Computed values

formula	symmetry	case	method	remark	result
TiMnAs	P-62m	-	r²SCAN + spin-orbit coupling	-	manganese orbital moment m_orb for S ∥ c 0.020 μB; m_orb(Mn) for M ∥ [210] 0.019 μB
Nb6C5 on InGaAs2(001)	-	-	r²SCAN with HSE06 band edges	this method failed its lab check	Ec − EF at the interface -0.09 eV; EF − Ev at the interface 0.61 eV
KIn2WF8	C2/m	-	r²SCAN+U	-	mean Bader atomic volume of potassium 19.6 Å3; mean Bader atomic volume of indium 24.3 Å3; mean Bader atomic volume of tungsten 11.2 Å3; mean Bader atomic volume of fluorine 15.6 Å3
C12H16I3KMnO15	P1	-	r²SCAN+U+rVV10 shifted to the HSE06 gap	-	Abbe no. 11
C5H11GdO8	P21/m	-	r²SCAN + spin-orbit coupling	-	magnetic anisotropy energy density 0.056 MJ/m³; magnetocrystalline anisotropy (MCA) 0.082 meV per magnetic atom
InTe2	C2/m	-	r²SCAN+rVV10	-	C15 2.5 GPa; C35 1.3 GPa
theta-aluminium oxide	-	vacancy–Hf defect pair (V_O–Hf_Al)	DFT (r2SCAN)	Hf_Al–v_O(+2) is lower with its parts further apart	metastable double donor level (2+/+) above Ev 1.54 eV
Ba2As6O11	P1	-	DFT (r2SCAN)	-	1D u_rms(Ba) at 298 K 0.114 Å; 1D u_rms(As) at 298 K 0.111 Å; 1D u_rms(O) at 298 K 0.146 Å